At the harmonic transition-state theory on rev-vdW-DF2 level, the surface reaction N2H4(ads) → 2 NH2(ads) on Mo(110) with 2.3 preadsorbed Cp ligands per nm² (periodic surface cell of 1.75 square nanometres) (remark: this method missed its lab check on clean surfaces' barriers; any barrier to entering the layer is left out) shows a log10 of the unblocked reaction probability per gas-surface encounter at 300 °C (no blocking by the layer) of 0.0.
At the harmonic transition-state theory on RPBE//rev-vdW-DF2 level, the reaction N2H4* → 2 NH2* on Ru(0001) precovered with 1.3 (EtCp) per nm² (periodic surface cell of 1.59 square nanometres) (remark: any barrier to entering the layer is left out) shows a log10 of the unblocked reaction probability per gas-surface encounter at 300 °C (no blocking by the layer) of -3.4.